Calculated properties

Calculations on a Cr_Hf center in HfZrO4 (Pc) (polar orthorhombic phase, Hf and Zr in alternate (001) planes, charge -2, spin 2, about C1 symmetry, nucleus: O with 2 Zr at 1.95 to 2.05 Å and 1 Cr at 2.28 Å, 2.28 Å from the atom with the most spin) with HSE yield a principal ¹⁷O hyperfine value (smallest in size) of -9.24 MHz, a principal ¹⁷O hyperfine value (middle in size) of -9.31 MHz, a principal ¹⁷O hyperfine value (largest in size) of -12.8 MHz and a core-polarization part of the isotropic ¹⁷O hyperfine coupling of 0.59 MHz.
Calculations on La_Al–O_i in α-Al2O3 (charge -1, spin 1/2, about C1 symmetry, nucleus: O with 3 Al at 1.80 to 1.99 Å and 1 O at 1.87 Å, part of the defect, 1.87 Å from the atom with the most spin) with HSE (remark: this charge is never the stable one) yield a principal ¹⁷O hyperfine value (smallest in size) of 10.7 MHz, a principal ¹⁷O hyperfine value (middle in size) of 11.2 MHz, a principal ¹⁷O hyperfine value (largest in size) of -223 MHz and a core-polarization part of the isotropic ¹⁷O hyperfine coupling of 65.9 MHz.